MnAl3 in Fmmm was studied in BLYP, where its net magnetic moment μ equals 0.44 Bohr magnetons per atom.